When Pt2TiS3Se3 in Cm is calculated with rVV10 (remark: without LO-TO splitting), the highest Γ-point phonon frequency is 376 cm-1.